InAl3Se2Te4 (Imm2) / DFT (PBEsol) / density of states within about 0.2 eV of the Fermi level: 0.419 states/eV per atom